DFT results

formula & space group & theory & average DOS within approximately ±0.4 eV of the Fermi level [states/eV per atom] \\
\hline
Sc8C5 & C2/m & hybrid DFT (HSE06) & 0.324 \\
PtPd8 & I4/mmm & DFT (PBEsol) & 1.698 \\